{"compound": "CaRu2P2", "space_group": "I4/mmm", "method": "SOGGA", "N(E) within ~0.4 eV of E_F [states/eV per atom]": 0.310}
{"compound": "Ba3SrAu4Sn2", "space_group": "C2", "method": "r2SCAN", "mean separation ⟨d⟩ between barium and its 15 closest neighbors [Å]": 3.723, "mean separation ⟨d⟩ between strontium and its 15 closest neighbors [Å]": 3.697}